Calculated properties

According to DFT-r2SCAN, an extra Ca atom in organosilicate glass (SiCOH) with one methyl group to each Si (charge state 0, ground-state site in each structural model, averaged over models) (remark: this method missed its lab check; the glass is a bond-switching model) has a distance from Ca to its nearest neighbor of 2.11 Å.
According to DFT-r2SCAN, an extra Ca atom in amorphous SiO2 (charge +2, mean over cells' lowest sites) (remark: this method missed its lab check; a learned potential made the glass) has a distance from Ca to its nearest neighbor of 2.41 Å.
At the DFT-r2SCAN level, a-SiOₓ, x = 1.5, with a single Ca interstitial (charge state +1, ground-state site in each structural model, averaged over models) (remark: this method missed its lab check; the glass is a bond-switching model) shows a distance from Ca to its nearest neighbor of 2.37 Å.